First-principles data

With r2SCAN meta-GGA, we obtain for AgF6Na2Sc in No. 146 an atomic volume of 14.2 Å³ per atom. With r2SCAN meta-GGA, we obtain for SrAu2Ga2 in I4/mmm an absorption cross section per unit volume of a small sphere in water from 400 to 700 nm of 29 μm²/μm³ and an absorption cross section per unit volume of a small sphere in water from 700 to 1350 nm of 4.5 μm²/μm³. Calculations on F6Fr2TlV in No. 166 with r2SCAN+U yield a valence band edge splitting ΔE_v between spin channels of 2.12 eV and a conduction band edge splitting ΔE_c between spin channels of 1.19 eV. Calculations on La2YZnTe5 in Cmc21 with r2SCAN+rVV10 yield a heat of formation of -1.52 eV/atom. Calculations on MgPt4 in No. 87 with r2SCAN meta-GGA yield a magnetic moment of 0.09 μB/atom. With r2SCAN meta-GGA, we obtain for GaO2Sn in No. 166 a Bader partial charge averaged over Ga sites of 1.97 e, a Bader partial charge averaged over Sn sites of 0.68 e and a Bader partial charge averaged over O sites of -1.33 e. Calculations on SSe2Zr in No. 11 with r2SCAN+rVV10 yield an electron effective mass in a direction tilted 3 degrees from the a axis of 0.24 m_0, a b-axis electron effective mass of 1.3 m_0 and an electron effective mass m_e* at 3° from the (001) normal of 1.8 m_0. Calculations on Ni10SrY in No. 47 with r2SCAN meta-GGA yield an atomic volume of 13.7 Å³ per atom. Calculations on BiMg3 in No. 139 with r2SCAN meta-GGA yield a Bi 6s projected DOS at the Fermi level (states/eV per Bi atom) of 0.021 and a Bi 6p projected DOS at the Fermi level (states/eV per Bi atom) of 0.31. With r2SCAN meta-GGA, we obtain for ScOF in Fddd an electric field gradient (EFG) V_zz at scandium nuclei of 5.02 ×10²¹ V/m², a Sc quadrupolar asymmetry parameter η_Q of 0.45, a magnitude of the Sc quadrupole coupling constant of 26.7 MHz, a highest Sc NQR frequency of 5.61 MHz, an electric field gradient (EFG) V_zz at oxygen nuclei of -0.43 ×10²¹ V/m² and an O quadrupolar asymmetry parameter η_Q of 0.85. Calculations on B2 PtTi in No. 221 with r2SCAN meta-GGA yield a real part of the dielectric function at 633 nm of -2.9 and an imaginary part of the dielectric constant at a wavelength of 633 nm of 5.1. With r2SCAN+U+rVV10, we obtain for Cl8H2MnPb in No. 12 a Bader partial charge averaged over Pb sites of 1.36 e, a Bader partial charge averaged over Mn sites of 1.66 e, a Bader partial charge averaged over H sites of 0.41 e and a Bader partial charge averaged over Cl sites of -0.48 e. With r2SCAN meta-GGA, we obtain for Au14MnZn in No. 38 a calculated electronic band gap E_g with SOC included of 0.00 eV. Calculations on BaF6Ru in No. 166 with r2SCAN shifted to the HSE06 gap yield a refractive index in the long-wavelength limit of 1.65, an ε_∞ of 2.73, a n(589 nm) of 1.68, a long-wavelength refractive-index anisotropy of 0.037, a Δn at 589 nm of 0.043 and a lowest photon energy with direct absorption coefficient α_dir ≥ 1 μm⁻¹ of 2.56 eV. With r2SCAN+rVV10, we obtain for S4Sn2Sr in No. 62 a hull distance of 83 meV atom⁻¹, an E_coh of 4.05 eV/atom, a theoretical density of 3.69 g/cm3 and a formation energy with SOC of -1.016 eV/atom. With r2SCAN+rVV10, we obtain for AgTe8V4 in No. 166 a heat of formation of -0.38 eV/atom.